## amorphous InGaZnO_x (In/Ga/Zn molar ratio 2/3/1), In atom (neighbours O at 2.06, 2.08, 2.10 and 2.16 Å; nearest metal Ga at 3.19 Å; 4.06 Å from the defect) at an O vacancy (charge +1; the missing O was bonded to 1 In, 1 Ga and 1 Zn; nearest metals Ga at 1.7 Å, Zn at 2.0 Å, In at 2.1 Å, In at 3.2 Å and Zn at 3.5 Å)
HSE06 on r2SCAN geometries results
remark: not checked against measurements; a learned potential made the glass; this method's Ga and In couplings were 30 to 70% too small in two measured radicals; the isotropic part lacks core polarization; this form is never the stable one in HSE06
isotropic ¹¹⁵In hyperfine coupling: 198 MHz
principal ¹¹⁵In hyperfine value (smallest in size): 194 MHz
principal ¹¹⁵In hyperfine value (middle in size): 194 MHz
principal ¹¹⁵In hyperfine value (largest in size): 206 MHz